Simulation summary

Within PET-OMat-S (machine-learned potential), monoclinic GaIn₃Y₄Se₂ (space group Pm) (uniaxially strained by +1.6% along [010]) is found to have a cell volume per atom of 25.6 Å³/atom. Within PET-OMat-S+D3(BJ) (machine-learned potential), stannite-type ZnCu₂SiTe₄ (+2.4% biaxial strain parallel to (100)) is found to have a lowest Γ-point phonon frequency excluding acoustic modes (imaginary reported as negative) of 47.46 1/cm. Within SOGGA11, orthorhombic Cd₃SSe₂ (space group Cmc2₁) is found to have a formation energy of -0.60 eV per atom. cubic Rb₄ClBr₃ (space group Pm-3m) was studied in PBEsol (remark: without LO-TO splitting), where its highest optical phonon frequency at Γ equals 97 1/cm.